Simulation summary

According to r2SCAN ΔSCF on r2SCAN+rVV10 geometries, a surface Hf atom (bonded to 3 O and 4 F, and to F of the adsorbate; 2.2 Å below the adsorbate-free surface's top heavy atom) beside intact adsorbed hexafluorobutadiene on fluorinated monoclinic HfO2(-111), with 18.3 F per nm² (coverage 0.76 per nm²) (remark: its lab check passed, but had no case like this; the surface is metastable, as it has a lower form; less sure, as electrons probably drifted into a level that the hole pulls down; less sure for a transition metal in a compound) has a core-level Hf 4f7/2 binding-energy shift (relative to the substrate's own line) of 1.00 eV and a final-state (screening) part of the Hf 4f7/2 shift (relative to the substrate's own line) of 0.23 eV.